Computed values

CHGNet 0.3.0 (machine-learned potential) gives Fe2Co19Pd9 (space group P31m) (close pair) a pair interaction energy (negative = attractive) of 0.123 eV.

DFT-HSE06 predicts that the (100) facet of Al2AsP (space group Pca2_1) (t_film = 10.2 Å) has a mean distance to the closest neighbouring atom of 2.342 Å, a slab thickness d between the centres of the outermost atoms of 8.907 Å and a shortest interatomic distance of 2.266 Å.

SevenNet-l3i5 (machine-learned potential) gives V3Ru4Ni (space group I4/mmm) a G_Hill of 63.21 GPa, a polycrystalline Young's modulus (Hill) of 174.3 GPa, a C11 of 334.1 GPa, a C12 of 196.3 GPa, a C13 of 200.2 GPa and a C33 of 303.3 GPa.

DFT-PBEsol predicts that Co2Cu6NiPd2Pt5 (space group P1) has an average volume per atom of 12.8 Å³/atom.

DFT-HSE06 predicts that LaAgW2O8 (silver lanthanum tungstate) (space group I-4) has a computed bandgap of 4.77 eV.

rVV10 predicts that STeTi (space group P2/m) has a mean density of states in a window of roughly ±0.2 eV centred on E_F of 0.364 states/eV per atom, a G_Hill of 19.90 GPa, a polycrystalline Young's modulus (Hill) of 50.40 GPa and a Poisson's ratio from the Hill-averaged bulk and shear moduli of 0.266.

DFT-HSE06 predicts that the point defect Si(Al) in AlH6IO4 (space group C2/c) (substitution level 1/4) (remark: doubtful: it includes the strain energy of another functional's geometry) has an energy of substitution of 5.13 eV.

DFT-PBEsol gives a (110)-oriented slab of Cu2Mg3Rh (approximately 9 Å thick, with Ag on the outermost Mg sites) a computed bandgap of 0.00 eV.

AM05 gives the point defect v(S)^0 (6-fold site) in Na2NbS4V (space group P-6m2) (supercell size: 32 atoms) a computed largest spacing between adjacent energy levels near the Fermi level of 0.288 eV and a computed energy gap between occupied and unoccupied states of 0.288 eV.

DFT-r2SCAN gives the point defect V(S)^0 (site 2 of 3) in BaGaS4Sb (space group P2_1/m) (pure-element reservoirs, 28-atom supercell) (remark: doubtful: it includes the strain energy of another functional's geometry) a defect formation energy of 1.97 eV.

DFT-HSE06 gives the point defect As(Zn) in zinc silicate-II (substitution level 1/8) (remark: doubtful) a computed largest spacing between adjacent energy levels near the Fermi level of 2.065 eV. Experiment gives undoped Zn2SiO4 (willemite, R-3) a band gap of 5.4 eV.

PET-OMat-S (machine-learned potential) predicts that the (101) facet of CrSi (chromium monosilicide) (space group P4/nmm) (t_film = 10.3 Å) has a surface formation energy of 2.64 J m⁻².

DFT-HSE06 gives the (100) surface of Pd3Bi (space group Pmma) (21.1 Å film) a mean density of states in a window of roughly ±0.2 eV centred on E_F of 0.358 states/eV per atom.

MS-B86bl gives the (110) surface of MgAgSn (space group F-43m) (18.2 Å film) a WF of 4.15 eV.

DFT-HSE06 gives the point defect K(i)^0 in Ta2O5 (tantalum pentoxide) (space group Cmmm) (supercell size: 28 atoms) a computed largest spacing between adjacent energy levels near the Fermi level of 3.549 eV and a computed energy gap between occupied and unoccupied states of 0.000 eV. When undoped Ta2O5 (phase not stated) is measured, the band gap is 4.0 eV.

DFT-HSE06 gives AgMgPdZr (space group F-43m) (remark: doubtful: it includes the strain energy of another functional's geometry) an enthalpy of formation of -0.44 eV per atom.

DFT-HSE06 predicts that the (001) surface of CuIn4 (space group P4/nbm) (17.3 Å film) has a computed bandgap of 0.00 eV.

HISS gives a sheet of In3Se4 (space group R-3m) (1 layer) a computed bandgap of 0.00 eV. In the lab, In3Se4 (phase not stated) shows an optical gap of 0.55 eV (approximate, self-doped n-type).

HSE12 gives the (11-20) facet of Ag2Ba (space group P6/mmm) (t_film = 14.4 Å) a computed bandgap of 0.00 eV.

DFT-r2SCAN predicts that the point defect Cr(Pb) in pyrite-type lead dioxide (substitution level 1/8) (remark: doubtful: the run may have ended in a false, metastable or unconverged electronic or spin state) has a total spin magnetic moment of the cell of 1.969 Bohr magnetons and a largest on-site spin moment of 1.893 Bohr magnetons.

DFT-HSE06 gives YCu3Ga2 (space group P63/mmc) a mean density of states in a window of roughly ±0.4 eV centred on E_F of 0.365 states/eV per atom.

DFT-r2SCAN gives Al2Ga2NP3 (space group P1) an a of 3.663 Å, a b-axis lattice constant of 6.367 Å and a unit-cell edge length c of 6.372 Å.

DFT-HSE06 gives Cu2Pd2Pt (space group Pm) (remark: doubtful: the k-mesh, or the interpolation on it, may be too coarse) a mean density of states in a window of roughly ±0.4 eV centred on E_F of 0.590 states/eV per atom.

PET-OMat-S (machine-learned potential) gives Sr3Cu4Al2 (space group C2/m) an enthalpy of formation of -0.19 eV per atom.

DFT-r2SCAN predicts that the point defect V(Sn)^0 in MnSnSr (space group P4/nmm) (supercell size: 24 atoms) has a computed energy gap between occupied and unoccupied states of 0.000 eV.

optB88-vdW predicts that Al4LaSc5 (space group P4/mmm) has a mean density of states in a window of roughly ±0.4 eV centred on E_F of 0.702 states/eV per atom.

DFT-r2SCAN predicts that the point defect Ge(Si) (site 3 of 4) in SiO2 (silica) (space group P2_1/c) (substitution level 1/16) has an energy of substitution of 3.95 eV.

DFT-PBEsol predicts that the (10-10) surface of ScZrSnC (space group P63mc) (11.6 Å film) has a surface formation energy of 2.16 J m⁻².

PET-OMat-S (machine-learned potential) predicts that Fe2Pd4SeS3 (space group Cm) has a B_0 of 115 GPa.

DFT-r2SCAN gives the point defect In(Al) in AlAu (space group P-6m2) (3.7% In doping) a mean density of states in a window of roughly ±0.4 eV centred on E_F of 0.286 states/eV per atom.

DFT-r2SCAN predicts that B substituting for C (next to 4 W) in W2TiSiC4 (space group P3m1) (1 in 16) (remark: doubtful: the average over energy may be far from the value at the Fermi level itself, and can even change the other way) has a mean density of states in a window of roughly ±0.4 eV centred on E_F of 0.378 states/eV per atom.

DFT-r2SCAN predicts that the point defect Mn(Mg) (next to 12 Cu and 4 Mg) in Cu8Mg3Sr (space group P3m1) (substitution level 1/9) has an a of 5.012 Å, a unit-cell edge length c of 8.401 Å, an average nearest-neighbor distance at the 16-coordinate dopant site of 2.909 Å and an atomic volume change ΔΩ/Ω_0 of -0.515 %.